Simulation summary

SrMg3Ag (P21/m, no. 11) was studied in r2SCAN, where its Sr 4d contribution to N(EF) in states per eV per Sr atom equals 0.84 and its Ag 4d contribution to N(EF) in states per eV per Ag atom equals 0.027.
Na2Cu2ZrSe4 (C2/m) was studied in r2SCAN, where its solar-weighted absorptance of an optically thick sample equals 69 %, its visible light transmission (VLT) through a 10 nm film equals 49 %, its energy width ΔE of the hyperbolic window equals 0.00 eV and its average interband ε₂ between 800 and 2500 nm equals 1.4.
Within r²SCAN+rVV10, FeGeAsO (P4/nmm, no. 129) is found to have a relative change in magnetic moment per unit volumetric strain, (dM/M)/(dV/V) of 0.05 and a bulk modulus B of 30.0 GPa.
La2Pt5Ge (Cm) was studied in r2SCAN, where its La 5d contribution to N(EF) in states per eV per La atom equals 0.43, its La 4f contribution to N(EF) in states per eV per La atom equals 0.051, its Pt 5d contribution to N(EF) in states per eV per Pt atom equals 0.20, its Ge 4s contribution to N(EF) in states per eV per Ge atom equals 0.067 and its Ge 4p contribution to N(EF) in states per eV per Ge atom equals 0.37.